Calculated properties

crystal; space group; system; theory; result
SnGeSiN4; Cm; -1% biaxial strain in the (001) plane; PBE+D3(BJ); theoretical lowest direct bandgap 1.282 eV
BaHf2O6Sr; P4/mmm; with the lattice vectors of BaSrTi2O6; r2SCAN; "average nearest-neighbor distance 2.139 angstrom; average distance from the Hf site to its 6 nearest neighbors 1.982 angstrom"
HSi; P-3m1; (0001) in-plane biaxial strain of -1%; rev-vdW-DF2; "strain energy 1.497 meV/atom; direction-averaged in-plane stress σip (positive for tension) -1.427 GPa"
Ge2Ir3Ni5Si6; Pm; -; PET-OMat-S (machine-learned potential); incompressibility 168 GPa
HgMgTe4Zn2; P-4m2; under uniaxial strain of -2.25% in the [100] direction, other dimensions fixed; PET-OMat-S (machine-learned potential); lowest Γ-point phonon frequency excluding acoustic modes (imaginary reported as negative) 28.07 1/cm
MoNaOS; R3m; (0001) in-plane biaxial strain of +2%; PET-OMAD-S (machine-learned potential); volume 13.7 Å^3/atom
Al3B5N8; Imm2; at 1.5 GPa; r2SCAN; electron effective mass m* 0.86 m₀
CdLiPtSn; F-43m; -; MACE-MPA-0 (machine-learned potential); volume 17.9 Å^3/atom